- Mn substituted for Si at the (011) twin boundary in TiSi₂ (C54 structure), 0.88 solute atoms per nm², axes named a < b < c: PBEsol (remark: not checked against measurements) segregation energy from the same sort of site in bulk TiSi₂ (negative if bound) at the most stable site -0.53 eV